Calculated properties

compound & symmetry & case & theory & result \\
\hline
sodium sulfide & Fm-3m, no. 225 & under 4 GPa pressure & GW (G₀W₀@PBE) & calculated band gap 4.70 eV \\
S4 Sn1 V1 & P2/m, no. 10 & biaxially strained by -1.5% in the (100) plane & PBE+D3(BJ) & lattice parameter a 5.499 angstrom; unit-cell parameter b 3.395 angstrom; c-axis lattice parameter 6.173 angstrom; mass per unit volume 4.293 g/cm3; average nearest-neighbour interatomic distance 2.403 angstrom; shortest bond length from V to its first coordination sphere 2.368 angstrom \\